When the gas-phase reaction PMe3 → PMe2 + Me is calculated with ωB97M(2)//PBE0-D3(BJ), the reaction enthalpy for bond cleavage at 298 K is 315.4 kJ mol⁻¹.
When the gas-phase reaction ScCp2(OMe) → ScCp2 + OMe is calculated with r2SCAN-D4//PBE0-D3(BJ) (remark: not checked against measurements), the reaction enthalpy for bond cleavage at 298 K is 424.4 kJ mol⁻¹.
When the gas-phase reaction AsH2(CF3) → AsH2 + CF3 is calculated with ωB97M-V//PBE0-D3(BJ), the reaction enthalpy for bond cleavage at 298 K is 268.4 kJ mol⁻¹, the ΔrG (298 K, 1 bar) is 220 kJ mol⁻¹, the ΔrG (500 K, 1 bar) is 187 kJ mol⁻¹ and the ΔrG (700 K, 1 bar) is 155 kJ mol⁻¹.
We ran ωB97M(2)//PBE0-D3(BJ) on the gas-phase reaction ZrCl3(NEtMe) → ZrCl3 + NEtMe (remark: not checked against measurements) and found that its reaction enthalpy for bond cleavage at 298 K is 383.4 kJ mol⁻¹.
We ran ωB97M(2)//PBE0-D3(BJ) on the gas-phase reaction Y(dmap)3 → Y(dmap)2 + dmap (dmap: 1-dimethylamino-2-propoxo) (remark: not checked against measurements; the functionals disagree widely) and found that its reaction enthalpy for bond cleavage at 298 K is 539.0 kJ mol⁻¹.
We ran CCSD(T)//PBE0-D3(BJ) on the gas-phase reaction BCl3(PH3) → BCl3 + PH3 and found that its reaction enthalpy for bond cleavage at 298 K is 21.6 kJ mol⁻¹.
When the gas-phase reaction Zr(NMe2)(OiPr)3 → Zr(OiPr)3 + NMe2 is calculated with PBE0-D3(BJ) (remark: not checked against measurements), the reaction enthalpy for bond cleavage at 298 K is 345.5 kJ mol⁻¹ and the reaction entropy at 298 K and 1 bar is 208 J/(mol K).
When the gas-phase reaction MnCp(CO)2(PMe3) → MnCp(CO)(PMe3) + CO is calculated with ωB97M(2)//PBE0-D3(BJ) (remark: this method missed its lab check; far from the other functionals), the reaction enthalpy for bond cleavage at 298 K is 321.8 kJ mol⁻¹.
When the gas-phase reaction Fe(C6H6)(C4H6) → Fe(C6H6) + butadiene (C4H6: butadiene) is calculated with ωB97M-V//PBE0-D3(BJ) (remark: not checked against measurements; the functionals disagree widely; spin-contaminated), the reaction enthalpy for bond cleavage at 298 K is 208.6 kJ mol⁻¹, the ΔrG (298 K, 1 bar) is 150 kJ mol⁻¹, the ΔrG (500 K, 1 bar) is 109 kJ mol⁻¹ and the ΔrG (700 K, 1 bar) is 68 kJ mol⁻¹.
We ran ωB97M-V//PBE0-D3(BJ) on the gas-phase reaction GeCl3(NEtMe) → GeCl3 + NEtMe (remark: not checked against measurements) and found that its reaction enthalpy for bond cleavage at 298 K is 296.1 kJ mol⁻¹, its ΔrG (298 K, 1 bar) is 239 kJ mol⁻¹, its ΔrG (500 K, 1 bar) is 199 kJ mol⁻¹ and its ΔrG (700 K, 1 bar) is 159 kJ mol⁻¹.
We ran CCSD(T)//PBE0-D3(BJ) on the gas-phase reaction HfH(NMe2)3 → Hf(NMe2)3 + H (remark: not checked against measurements) and found that its reaction enthalpy for bond cleavage at 298 K is 347.3 kJ mol⁻¹.
We ran ωB97M(2)//PBE0-D3(BJ) on the gas-phase reaction Cu(nacnac)2 → Cu(nacnac) + nacnac (nacnac: N,N'-dimethyl-2,4-pentanediiminato) (remark: not checked against measurements) and found that its reaction enthalpy for bond cleavage at 298 K is 233.9 kJ mol⁻¹.
We ran r2SCAN-D4//PBE0-D3(BJ) on the gas-phase reaction MoCpH(CO)3 → MoCpH(CO)2 + CO (remark: this method missed its lab check; a ground state's spin is unsure) and found that its reaction enthalpy for bond cleavage at 298 K is 234.9 kJ mol⁻¹.
When the gas-phase reaction CrO2Br2 → CrO2Br + Br is calculated with PBE0-D3(BJ), the reaction enthalpy for bond cleavage at 298 K is 228.0 kJ mol⁻¹ and the reaction entropy at 298 K and 1 bar is 149 J/(mol K).
We ran ωB97M(2)//PBE0-D3(BJ) on the gas-phase reaction W(nPr)F5 → WF5 + nPr and found that its reaction enthalpy for bond cleavage at 298 K is 201.5 kJ mol⁻¹.
We ran ωB97M-V//PBE0-D3(BJ) on the gas-phase reaction BH3(OH2) → BH3 + H2O (remark: this method missed its lab check) and found that its reaction enthalpy for bond cleavage at 298 K is 51.5 kJ mol⁻¹, its ΔrG (298 K, 1 bar) is 15 kJ mol⁻¹, its ΔrG (500 K, 1 bar) is -11 kJ mol⁻¹ and its ΔrG (700 K, 1 bar) is -35 kJ mol⁻¹.
When the gas-phase reaction Ti(OtBu)4 → Ti(OtBu)3 + OtBu is calculated with PBE0-D3(BJ) (remark: not checked against measurements), the reaction enthalpy for bond cleavage at 298 K is 396.1 kJ mol⁻¹ and the reaction entropy at 298 K and 1 bar is 238 J/(mol K).
We ran PBE0-D3(BJ) on the gas-phase reaction AuCl → Au + Cl (remark: not checked against measurements) and found that its reaction enthalpy for bond cleavage at 298 K is 285.9 kJ mol⁻¹ and its reaction entropy at 298 K and 1 bar is 94 J/(mol K).
We ran PBE0-D3(BJ) on the gas-phase reaction PbMe4 → PbMe3 + Me and found that its reaction enthalpy for bond cleavage at 298 K is 230.5 kJ mol⁻¹ and its reaction entropy at 298 K and 1 bar is 164 J/(mol K).
When the gas-phase reaction SbMe2(SH) → SbMe2 + SH is calculated with ωB97M(2)//PBE0-D3(BJ) (remark: not checked against measurements), the reaction enthalpy for bond cleavage at 298 K is 273.3 kJ mol⁻¹.
We ran r2SCAN-D4//PBE0-D3(BJ) on the gas-phase reaction CF4 → CF3 + F and found that its reaction enthalpy for bond cleavage at 298 K is 525.0 kJ mol⁻¹.
We ran ωB97M-V//PBE0-D3(BJ) on the gas-phase reaction Ga(tBu)3 → Ga(tBu)2 + tBu (remark: not checked against measurements) and found that its reaction enthalpy for bond cleavage at 298 K is 251.2 kJ mol⁻¹, its ΔrG (298 K, 1 bar) is 185 kJ mol⁻¹, its ΔrG (500 K, 1 bar) is 140 kJ mol⁻¹ and its ΔrG (700 K, 1 bar) is 95 kJ mol⁻¹.
We ran ωB97M-V//PBE0-D3(BJ) on the gas-phase reaction Rh(thd)(C2H4)2 → Rh(C2H4)2 + thd (thd: 2,2,6,6-tetramethyl-3,5-heptanedionato) (remark: not checked against measurements) and found that its reaction enthalpy for bond cleavage at 298 K is 362.9 kJ mol⁻¹, its ΔrG (298 K, 1 bar) is 291 kJ mol⁻¹, its ΔrG (500 K, 1 bar) is 242 kJ mol⁻¹ and its ΔrG (700 K, 1 bar) is 192 kJ mol⁻¹.
When the gas-phase reaction ZrBr(OMe)3 → ZrBr(OMe)2 + OMe is calculated with ωB97M(2)//PBE0-D3(BJ) (remark: not checked against measurements), the reaction enthalpy for bond cleavage at 298 K is 474.4 kJ mol⁻¹.
We ran r2SCAN-D4//PBE0-D3(BJ) on the gas-phase reaction Rh(hfac)(CO)2 → Rh(hfac)(CO) + CO (hfac: hexafluoroacetylacetonato) (remark: not checked against measurements) and found that its reaction enthalpy for bond cleavage at 298 K is 242.6 kJ mol⁻¹.
We ran CCSD(T)//PBE0-D3(BJ) on the gas-phase reaction Ru(C2H4)(CO)4 → Ru(C2H4)(CO)3 + CO and found that its reaction enthalpy for bond cleavage at 298 K is 138.2 kJ mol⁻¹.
When the gas-phase reaction SnCl3(OMe) → SnCl3 + OMe is calculated with CCSD(T)//PBE0-D3(BJ) (remark: not checked against measurements), the reaction enthalpy for bond cleavage at 298 K is 310.0 kJ mol⁻¹.
We ran PBE0-D3(BJ) on the gas-phase reaction BiI3 → BiI2 + I (remark: not checked against measurements) and found that its reaction enthalpy for bond cleavage at 298 K is 187.4 kJ mol⁻¹ and its reaction entropy at 298 K and 1 bar is 138 J/(mol K).
We ran PBE0-D3(BJ) on the gas-phase reaction AlMeCl2(CO) → AlMeCl2 + CO (remark: this method missed its lab check) and found that its reaction enthalpy for bond cleavage at 298 K is 43.8 kJ mol⁻¹ and its reaction entropy at 298 K and 1 bar is 134 J/(mol K).
When the gas-phase reaction HfCp(OEt)3 → HfCp(OEt)2 + OEt is calculated with r2SCAN-D4//PBE0-D3(BJ) (remark: not checked against measurements), the reaction enthalpy for bond cleavage at 298 K is 443.9 kJ mol⁻¹.
We ran ωB97M(2)//PBE0-D3(BJ) on the gas-phase reaction Zr(MeCp)Br3 → Zr(MeCp)Br2 + Br (remark: not checked against measurements) and found that its reaction enthalpy for bond cleavage at 298 K is 394.8 kJ mol⁻¹.
When the gas-phase reaction TaCl4(NHtBu) → TaCl4 + NHtBu is calculated with ωB97M(2)//PBE0-D3(BJ) (remark: not checked against measurements), the reaction enthalpy for bond cleavage at 298 K is 339.2 kJ mol⁻¹.